(100) AuMgZn2 surface (space group I4/mmm), 10.1 Å thin film / HISS+SOC (remark: doubtful: it includes the strain energy of another functional's geometry) / surface energy per unit area 1.1 J m-2